ScInN₂ in P4/mmm, tetragonal was studied in LDA, where its bulk modulus equals 199 GPa.

Mg₄AsBrCl₄ in Amm2, orthorhombic was studied in GGA-PBEsol, where its bulk modulus equals 32 GPa.

RuNiSi₂ in P2₁, monoclinic was studied in PET-OMat-S (machine-learned potential), where its bulk modulus equals 212 GPa.

Within SevenNet-l3i5 (machine-learned potential), Ca₂NbTiO₆ in P4/mmm, tetragonal is found to have a bulk modulus of 174 GPa.